Calculated properties

Formula, Symmetry, Functional, Offset of the lowest direct bandgap above the fundamental bandgap in one-shot GW before excitonic corrections [eV]
Mg2NF, I41/amd, G₀W₀@r²SCAN, 0.10